Y-Nb co-doped m-HfO2 (P21/c), 3.12 cat% Y and 3.12 cat% Nb, σ = 0, single SQS configuration, Hf30YNbO64 by GGA-PBEsol (remark: not checked against measurements) → energy relative to the polar Pca21 phase -57.2 meV per formula unit
vacancy-compensated Ga-doped Hf0.5Zr0.5O2 (monoclinic, P21/c) with 6.25% Ga on cation sites and 1.56% vacancies on O sites, σ = 0, single SQS configuration, Hf15Zr15Ga2O63 by HSE06 on r2SCAN+rVV10 geometries (remark: not checked against measurements) → energy relative to the polar Pca21 phase -62.0 meV per formula unit
antipolar orthorhombic (Pbca) HfO2 co-doped with 12.5 cat.% Gd and 12.5 cat.% Nb, σ = 0, single SQS configuration, Hf24Gd4Nb4O64 by r²SCAN (remark: not checked against measurements) → energy relative to the polar Pca21 phase -8.2 meV per formula unit
antipolar o-HfO2 (Pbca) with 9.38% Co cation substitution compensated by 4.69% vacancies on the O sublattice, σ = 0, single SQS configuration, Hf29Co3O61 by r²SCAN (remark: not checked against measurements) → energy relative to the polar Pca21 phase -11.8 meV per formula unit
t-phase (P42/nmc) HfO2 with Al and Ce dopants on 6.25% and 3.12% of the cation sites and compensating vacancies on 1.56% of the O sublattice, σ = 0, single SQS configuration, Hf29Al2CeO63 by HSE06 on r2SCAN+rVV10 geometries (remark: the same calculation in r2SCAN+rVV10 missed its lab check; the tetragonal cell is distorted, and is tetragonal only on average) → energy relative to the polar Pca21 phase -11.7 meV per formula unit
monoclinic (P21/c) HfO2 with uncompensated vacancies on 4.69% of the O sites, stress-free, Hf32O61 cell by r2SCAN+rVV10 (remark: not checked against measurements) → energy relative to the polar Pca21 phase -32.9 meV per formula unit
t-phase (P42/nmc) Hf0.5Zr0.5O2 with Y and Ge dopants on 12.5% and 6.25% of the cation sites and compensating vacancies on 3.12% of the O sublattice, σ = 0, single SQS configuration, Hf13Zr13Y4Ge2O62 by r²SCAN (remark: the same calculation in r2SCAN+rVV10 missed its lab check) → energy relative to the polar Pca21 phase -33.0 meV per formula unit
cation-anion co-doped HfO2 (Nb on 6.25% of metal sites, N on 3.12% of anion sites) in the antipolar orthorhombic Pbca phase, σ = 0, single SQS configuration, Hf30Nb2O62N2 by r2SCAN+rVV10 (remark: not checked against measurements) → energy relative to the polar Pca21 phase -18.2 meV per formula unit
t-phase HfO2 (space group P42/nmc) with 3.12 cation% Sc and 3.12 cation% Ta, σ = 0, single SQS configuration, Hf30ScTaO64 by GGA-PBEsol (remark: the same calculation in r2SCAN+rVV10 missed its lab check) → energy relative to the polar Pca21 phase 72.9 meV per formula unit
antipolar o-Hf0.5Zr0.5O2 (Pbca) with 6.25% Ni cation substitution compensated by 3.12% vacancies on the O sublattice, σ = 0, single SQS configuration, Hf15Zr15Ni2O62 by r2SCAN+rVV10 (remark: not checked against measurements) → energy relative to the polar Pca21 phase -9.6 meV per formula unit
Lu-Nb co-doped m-HfO2 (P21/c), 12.5 cat% Lu and 12.5 cat% Nb, σ = 0, single SQS configuration, Hf24Lu4Nb4O64 by GGA-PBEsol (remark: not checked against measurements) → energy relative to the polar Pca21 phase -47.8 meV per formula unit
Gd-Ta co-doped m-Hf0.5Zr0.5O2 (P21/c), 6.25 cat% Gd and 6.25 cat% Ta, σ = 0, single SQS configuration, Hf14Zr14Gd2Ta2O64 by GGA-PBEsol (remark: not checked against measurements) → energy relative to the polar Pca21 phase -47.7 meV per formula unit